Formula  Space group  Method  Formation energy per atom [eV per atom]
tetragonal O₄SeTe  No. 81  DFT (r2SCAN)  -0.9
tetragonal ordered In₀.₅Al₀.₅Te  No. 140  HSE06+D3  -0.4
monoclinic RbSb₂Te₄Tl  No. 5  r²SCAN+rVV10  -0.4
orthorhombic Li₂S₄SiZn  No. 31  DFT (r2SCAN)  -1.2
cubic calcium platinum germanide CaPt₄Ge₁₂  No. 204  DFT (r2SCAN)  -0.3
Li2TlSb  Fm-3m  r²SCAN+rVV10  -0.5
Be2Nb2O5  R3m  DFT (r2SCAN)  -2.4
RuBeGe  P4/nmm  DFT (r2SCAN)  -0.2
Li3AlCl6  R3  r²SCAN+rVV10  -2.0
tetragonal Ag₃PS₄  No. 121  HSE06+D3  -0.2
tetragonal intermetallic Ba₇Mg  No. 123  DFT (r2SCAN)  0.0
KPd2P2  P4/mmm  DFT (r2SCAN)  -0.5
KSr2SbS4  Cm  r²SCAN+rVV10  -1.6
trigonal lithium strontium silicide Li₇Sr₃Si₂  No. 164  DFT (r2SCAN)  -0.2
CaGaSi  P63/mmc  DFT (r2SCAN)  -0.5
trigonal Ba₃H₄O₅  No. 164  optB86b-vdW  -2.0